Simulation summary

Al5InSbAs5 in P3m1 was studied in TASK, where its median of the optical transition energies equals 5.485 eV.